DFT results

crystal  case  method  ¹¹B isotropic HFCC [MHz]  dipolar hyperfine coupling T of ¹¹B (A∥ = a$_{iso}$ + 2T) [MHz]  C$_{Q}$(¹¹B) [MHz]  spin density integrated over the atom's Voronoi cell [electrons]
h-boron nitride  O atom occupying a N lattice site neighboring N on the B site, at the measured lattice, charge 0, spin 1/2, about Cs symmetry, nucleus: B with 3 N at 1.46 to 1.48 Å, 2.49 Å from the atom with the most spin, mean of 2 alike  DD-PBE0 on HSE06 geometries  11.4  2.69  3.47  0.037